Simulation summary

According to r²SCAN + Boltzmann transport with a constant relaxation time, Heusler ScCu2In [Fm-3m] (r2SCAN structure) (remark: this method missed its lab check on Hall coefficients for a constant mean free path; the mean Hall coefficient's sign depends on the scattering that is assumed) has an ordinary weak-field Hall coefficient at 295 K (negative if electron-like) of -0.264 ×10⁻¹⁰ m³/C.
At the LAK + Boltzmann transport with a constant mean free path level, LaPd5 [P6/mmm] (r2SCAN structure) (remark: the same calculation in r2SCAN missed its lab check) shows an ordinary weak-field Hall coefficient at 295 K (negative if electron-like) (field along a) of 1.64 ×10⁻¹⁰ m³/C, an ordinary weak-field Hall coefficient at 295 K (negative if electron-like) (field along c) of 2.99 ×10⁻¹⁰ m³/C and an ordinary weak-field Hall coefficient at 295 K (negative if electron-like) (averaged over directions) of 2.09 ×10⁻¹⁰ m³/C.
According to LAK + Boltzmann transport with a constant relaxation time, ZrTi2Ni9 [R-3m] (r2SCAN structure) (remark: the same calculation in r2SCAN missed its lab check on Hall coefficients for a constant mean free path; the mean Hall coefficient's sign depends on the scattering that is assumed; so anisotropic that a polycrystal's value can lie far from the mean) has an ordinary weak-field Hall coefficient at 295 K (negative if electron-like) (field along a) of 4.61 ×10⁻¹⁰ m³/C, an ordinary weak-field Hall coefficient at 295 K (negative if electron-like) (field along c) of 64.3 ×10⁻¹⁰ m³/C and an ordinary weak-field Hall coefficient at 295 K (negative if electron-like) (averaged over directions) of 24.5 ×10⁻¹⁰ m³/C.
According to LAK + Boltzmann transport with a constant mean free path, orthorhombic Pd2Sn (r2SCAN-relaxed structure, b < a < c) (remark: the same calculation in r2SCAN missed its lab check; a component's sign depends on the scattering that is assumed) has an ordinary weak-field Hall coefficient at 295 K (negative if electron-like) (field along a) of -0.936 ×10⁻¹⁰ m³/C, an ordinary weak-field Hall coefficient at 295 K (negative if electron-like) (field along b) of -2.20 ×10⁻¹⁰ m³/C, an ordinary weak-field Hall coefficient at 295 K (negative if electron-like) (field along c) of -0.177 ×10⁻¹⁰ m³/C and an ordinary weak-field Hall coefficient at 295 K (negative if electron-like) (averaged over directions) of -1.10 ×10⁻¹⁰ m³/C.